TiMo₆Al [Pm-3], Si-on-Al substitution, 1 in every 4 substituted by DFT-r2SCAN -> lattice parameter a 4.982 Å, mean dopant-site bond length (CN = 12) 2.758 Å, relative change in volume per atom -0.423 %
KICl₂ [P6₃/mmc], (11-20) face, 12.5 Å thick by DFT-r2SCAN -> electron affinity 3.7 eV
CdZn₂SSe₂ [I-4m2], neutral vacancy on the Se sublattice, 30-atom supercell, elemental reference states by DFT-r2SCAN -> formation enthalpy 2.8 eV
Al₂NP [Cm], (010) face, 8.7 Å thick by DFT-HSE06 -> mean distance to the closest neighbouring atom 1.973 Å, film thickness measured between the outermost atomic centers 7.783 Å, shortest interatomic distance 1.789 Å
Pt₂SnBi [P-6m2], neutral Bi-on-Pt antisite, 32-atom supercell, elemental reference states by MACE-MPA-0 (machine-learned potential) -> formation enthalpy 2.3 eV
RbNaLiAsCl6 [R3] by DFT-HSE06 -> calculated VBM–CBM gap 4.6 eV
Cd₂ZnS₃ [Cm], neutral vacancy on the S sublattice (site 3 of 6), 36-atom supercell, elemental reference states by r2SCAN+D3(BJ) -> formation enthalpy 3.2 eV
ordered Zn₀.₃₇₅Cd₀.₆₂₅S [Cm] by MACE-MPA-0 (machine-learned potential) -> V/N 24 Å³/atom
In5GaAs3Sb3 [P3m1], neutral In vacancy (site 4 of 5), 36-atom cell by PBEsol+D3(BJ) (remark: doubtful) -> total magnetization of the cell 0.372 μ_B, largest atomic spin magnetic moment 0.044 μ_B
ordered PtS₁.₅Se₀.₅, Te-on-S substitution (site 1 of 3) in a sheet, x_Te = 5.56% by DFT-HSE06 -> calculated widest gap in the density of states around EF 2.340 eV, calculated E_LUMO − E_HOMO 2.340 eV
Sc3InGaN5 [Imm2], (010) surface, 9.0 Å film by HISS -> calculated VBM–CBM gap 2.7 eV
HfZn₂Ga₂ [Cmcm] by DFT-HSE06 -> calculated VBM–CBM gap 0.0 eV
Pt₄AgCu₅ [P4/mmm], (101) face, 10.8 Å thick by optPBE-vdW (remark: doubtful: it includes the strain energy of another functional's geometry) -> surface energy σ 1.7 J/m^2
RhClI2 [C2/m] by r2SCAN+D3(BJ) -> formation energy per atom -0.7 eV/atom
Cd₆HgS₅Se₂ [R3m], neutral vacancy on the S sublattice (site 4 of 5), 42-atom supercell, elemental reference states by PET-MAD-S 1.6+D3(BJ) (machine-learned potential) -> formation enthalpy 3.2 eV
B2 NiMn [Pm-3m], Al substituting for Mn, 1 in 16 by DFT-PBEsol -> substitution energy -1.5 eV
ordered Ba₀.₅Ca₀.₅CuSi [P-3m1] by DFT-PBEsol (remark: doubtful) -> DOS near EF (about ±0.4 eV) 0.584 states/eV per atom
WSi₂C₃ [Imm2], (010) face, 19.1 Å thick by HISS -> E_vac − EF 5.5 eV
Sc3PdGe3 [C2/m], (001) surface, 12.3 Å film by optPBE-vdW -> DOS near EF (about ±0.2 eV) 0.807 states/eV per atom
Pd3AuIn [Cmcm] by PET-OMat-S (machine-learned potential) -> V/N 17 Å³/atom
Ni7Sn8 [P2/m], neutral Sn vacancy (next to 5 Ni and 1 Sn), 30-atom cell by DFT (LDA) -> DOS near EF (about ±0.4 eV) 0.517 states/eV per atom
ordered VSnS₂.₅Se₁.₅ [Pm], Cl-on-Se substitution (site 2 of 3), 1 in every 6 substituted by r2SCAN+D3(BJ) (remark: doubtful: the cells may differ in a second way, such as a distortion that only some of them made, so their differences needn't come from the stated change) -> DOS near EF (about ±0.4 eV) 0.345 states/eV per atom, spin polarization P close to the Fermi level 73.13 %
SrZn [Pnma], (001) surface, 12.4 Å film by r2SCAN+D3(BJ)-ATM (remark: doubtful) -> DOS near EF (about ±0.2 eV) 0.829 states/eV per atom
AcTlSe₂ [R-3m], (11-20) face, 11.3 Å thick by DFT-HSE06 -> electron affinity 2.4 eV
MoRuNi [P2₁/m], (010) face, 6.3 Å thick by DFT-r2SCAN -> DOS near EF (about ±0.2 eV) 1.229 states/eV per atom
Ca3Sb2P [P63] by PET-OMat-S (machine-learned potential) -> formation energy per atom -0.9 eV/atom
VCr₂Mn [F-43m], (110) face, 8.0 Å thick by rMS-RPBEl (remark: doubtful: it includes the strain energy of another functional's geometry) -> surface energy σ 3.3 J/m^2
ZrGeO₄ [I4₁/amd], (110) face, 7.1 Å thick by DFT-HSE06 -> calculated VBM–CBM gap 5.2 eV
Rh₂PdZn₃ [P4/mmm], (110) face, 8.4 Å thick by DFT (LDA) (remark: doubtful: it includes the strain energy of another functional's geometry) -> surface energy σ 2.3 J/m^2
Li₃Tl₂Br₅ [C2/m], (010) face, 6.3 Å thick by PET-OMat-S (machine-learned potential) -> surface energy σ 0.2 J/m^2
HgPo [P3₁21], Cu-on-Hg substitution, 1 in every 12 substituted by DFT-r2SCAN -> lattice parameter a 4.687 Å, c lattice constant 10.44 Å, mean dopant-site bond length (CN = 4) 2.715 Å, relative change in volume per atom -3.903 %
Cr8BC3 [C2] by MVS -> DOS near EF (about ±0.4 eV) 0.767 states/eV per atom